Simulation summary

formula	space group	method	result
Ag5NS4Cl2	Amm2	r2SCAN meta-GGA	me* 0.32 m0
Lu4PdGe8	Pmm2	DFT (PBEsol)	density of states within about 0.4 eV of the Fermi energy 0.351 states/eV per atom